HSE06 on r2SCAN geometries gives an O atom (bonded to 3 In and 1 Zn; 2.91 Å from the defect) at an O vacancy holding one H (charge +1; as H on metal; the missing O was bonded to 2 In and 1 Zn; nearest metals In at 2.1 Å, In at 2.1 Å, Zn at 2.7 Å, Zn at 3.6 Å and Zn at 3.6 Å) in amorphous InGaZnO4 of low density (5.53 g/cm³) (remark: such values missed their lab check; a learned potential made the glass) a quadrupole coupling C_Q of ¹⁷O of -1.91 MHz.